{"formula": "Ca3ZnO", "sg": "Pm-3m, cubic", "xc": "DFT-HSE06", "remark": "doubtful", "GH [GPa]": 37.04, "VRH Young's modulus [GPa]": 88.55, "single-crystal elastic constant C11 [GPa]": 83.19, "single-crystal elastic constant C12 [GPa]": 31.08, "Poisson's ratio νH in the Hill approximation": 0.195, "isotropic aggregate VP [km s⁻¹]": 5.757}
{"formula": "Gd4PtHg2Ga", "sg": "Pmmm, orthorhombic", "xc": "DFT-PBEsol", "remark": "without LO-TO splitting", "highest optical phonon frequency at Γ [1/cm]": 146}
{"formula": "AgCuCl6", "sg": "R-3, rhombohedral", "case": "under 4.5 GPa pressure", "xc": "DFT-HSE06", "remark": "doubtful", "theoretical band gap [eV]": 0.3}
{"formula": "Mn2Fe2Pd3", "sg": "Imm2, orthorhombic", "xc": "DFT-PBEsol", "remark": "doubtful", "enthalpy of formation [eV per atom]": 0.0}
{"formula": "InAl4As4Sb", "sg": "I-4m2, tetragonal", "xc": "DFT-HSE06", "theoretical Eg^dir [eV]": 1.639}
{"formula": "BaRuN3", "sg": "Pmc21, orthorhombic", "xc": "OFR2", "V/N [A^3/atom]": 18}
{"formula": "Sc3InGa2N6", "sg": "Amm2, orthorhombic", "xc": "DFT-r2SCAN", "enthalpy of formation [eV per atom]": -1.1}
{"formula": "Ni2Cu7", "sg": "Immm", "xc": "DFT-r2SCAN", "remark": "without LO-TO splitting", "highest optical phonon frequency at Γ [1/cm]": 270}
{"formula": "Tl2GeSe3", "sg": "P-1, triclinic", "case": "biaxially strained by +1.5% in the (001) plane, cell otherwise fixed", "xc": "DFT-r2SCAN", "mean nearest-neighbor separation [angstrom]": 2.614, "min. Ge–1NN distance [angstrom]": 2.320, "first-shell Ge bond distance (max.) [angstrom]": 2.420}
{"formula": "HfSn2PtS8", "sg": "P3m1, trigonal", "xc": "r2SCAN+rVV10", "enthalpy of formation [eV per atom]": -0.9}
{"formula": "KCuF6", "sg": "R-3", "xc": "DFT-HSE06", "remark": "doubtful: two programs disagree under PBEsol", "theoretical band gap [eV]": 2.8}
{"formula": "MgTi3Pt4", "sg": "R-3m, rhombohedral", "xc": "v2-sregTM", "electronic density of states near the Fermi level (within about 0.2 eV) [states/eV per atom]": 0.796}
{"formula": "delafossite CuGaO2", "sg": "R-3m, rhombohedral", "case": "uniaxial strain ∥ [11-20]: -0.75%", "xc": "DFT-HSE06", "a-axis length [angstrom]": 2.984, "unit cell dimension c [angstrom]": 17.19, "ρ [g/cm^3]": 6.242, "mean nearest-neighbor separation [angstrom]": 1.891, "min. Cu–1NN distance [angstrom]": 1.859, "first-shell Cu bond distance (max.) [angstrom]": 1.859, "expt.": "unstrained CuGaO2 (R-3m): density = 6.034 g/cm³ (X-ray); unstrained CuGaO2 (delafossite, R-3m): a = 2.977, c = 17.171 Å"}
{"formula": "MgCdCl2", "sg": "P63/mmc, hexagonal", "xc": "DFT-HSE06", "remark": "doubtful: it includes the strain energy of another functional's geometry", "energy per atom referenced to the R-3m structure [meV atom⁻¹]": -0.05}
{"formula": "Co2PtPd", "sg": "P4/mmm, tetragonal", "xc": "EAM (force field)", "incompressibility [GPa]": 208}
{"formula": "FePtPd3Ir3", "sg": "Pmm2", "case": "spins up-up-down", "xc": "DFT (LDA)", "electronic density of states near the Fermi level (within about 0.4 eV) [states/eV per atom]": 1.159, "spin polarization around the Fermi energy [%]": 1.25, "largest local magnetic moment (spin contribution) [Bohr magnetons]": 2.569, "relative energy ΔE (FM start = 0) [meV per Fe atom]": -32.08}